First-principles data

amorphous In-Ga mixed oxide with a molar In-to-Ga ratio of 2:1, O atom (bonded to 3 In and 1 Ga at 1.98 to 2.19 Å), defect-free, quenched sample 5
functional: HSE06 on r2SCAN geometries
remark: such values missed their lab check; a learned potential made the glass
¹⁷O quadrupolar coupling constant C_Q: -2.18 MHz

amorphous In-Ga-Zn oxide (In:Ga:Zn = 1:3:2), O atom (bonded to 1 Ga and 3 Zn; to 4 Zn without the defect; 3.61 Å from the defect) at interstitial H (charge -1; as a hydroxyl; nearest metals Zn at 2.7 Å, Ga at 2.7 Å, Ga at 2.9 Å, In at 2.9 Å and Ga at 3.2 Å)
functional: HSE06 on r2SCAN geometries
remark: such values missed their lab check; a learned potential made the glass; metals trap two of the electrons, and in HSE06 such forms are almost never as stable as charge +1
¹⁷O quadrupolar coupling constant C_Q: 5.03 MHz

amorphous In-Zn mixed oxide with a molar In-to-Zn ratio of 1:5, O atom (bonded to 2 In and 1 Zn at 1.91 to 2.13 Å), defect-free, quenched sample 5
functional: HSE06 on r2SCAN geometries
remark: such values missed their lab check; a learned potential made the glass
¹⁷O quadrupolar coupling constant C_Q: 4.62 MHz

amorphous In-Ga mixed oxide with a molar In-to-Ga ratio of 1:5, O atom (bonded to 1 In and 2 Ga at 1.79 to 2.12 Å), defect-free, quenched sample 4
functional: HSE06 on r2SCAN geometries
remark: such values missed their lab check; a learned potential made the glass
¹⁷O quadrupolar coupling constant C_Q: 5.47 MHz